{"formula": "Hf2ZnMgN4", "sg": "C2", "xc": "DFT (LDA)", "remark": "doubtful: it includes the strain energy of another functional's geometry", "mixing energy relative to ZnHfN2 and MgHfN2 in the I-42d structure [meV/atom]": 1.913}